Simulation summary

* Nd4Cu2O7 (C2/m): r2SCAN meta-GGA average electron effective mass 0.48 m_0
* KEr(SeO4)2 (No. 147): r2SCAN meta-GGA average electron effective mass 0.61 m_0
* Ca3USc2As6 (C2/m): r2SCAN meta-GGA average electron effective mass 15.00 m_0
* MnAl2Te4 (No. 121): r2SCAN+rVV10 average electron effective mass 0.67 m_0
* tetragonal sodium alanate: r2SCAN meta-GGA average electron effective mass 0.61 m_0
* alpha-magnesium bismuthide: r2SCAN+rVV10 average electron effective mass 0.18 m_0
* KLiYCl5 (No. 15): r2SCAN+rVV10 average electron effective mass 2.00 m_0
* YScSe3 (No. 12): r2SCAN+rVV10 average electron effective mass 0.44 m_0
* Ba3In2O5Cl2 (No. 139): r2SCAN meta-GGA average electron effective mass 0.34 m_0
* TlCaMnBr6 (P-3): r2SCAN+U+rVV10 average electron effective mass 3.70 m_0
* In12Ga4Ir2O15 (No. 34): r2SCAN meta-GGA average electron effective mass 0.23 m_0
* Zn3B7O13F boracite: r2SCAN meta-GGA average electron effective mass 0.69 m_0
* CaCuNpSe3 (No. 63): r2SCAN meta-GGA average electron effective mass 0.66 m_0
* ZrTiRh2Bi2 (Pm): r2SCAN meta-GGA average electron effective mass 2.00 m_0
* ScAl2B28 (No. 1): r2SCAN meta-GGA average electron effective mass 0.80 m_0
* TaBr2F2 (No. 71): r2SCAN+rVV10 average electron effective mass 4.10 m_0
* C7H10ClN (No. 29): r2SCAN+rVV10 average electron effective mass 2.60 m_0
* MgCoIO6 (No. 149): r2SCAN meta-GGA average electron effective mass 1.90 m_0
* CsGaSnS4 (No. 11): r2SCAN+rVV10 average electron effective mass 1.30 m_0
* K3Y3PaS8 (No. 166): r2SCAN+rVV10 average electron effective mass 0.90 m_0
* yttrium manganite (No. 11): r2SCAN+U average electron effective mass 1.10 m_0
* Sr4ScV3O12 (No. 139): r2SCAN+U average electron effective mass 0.77 m_0
* AuP10 (P-1): r2SCAN+rVV10 average electron effective mass 0.78 m_0
* CuCrZrS4 (No. 3): r2SCAN meta-GGA average electron effective mass 1.30 m_0